First-principles data

CdHgPCl (space group Pmm2, #25) (+2.4% biaxial strain in the (010) plane) was studied in r2SCAN+rVV10 (remark: doubtful), where its hole mass (harmonic mean over directions) equals 0.503 m_e.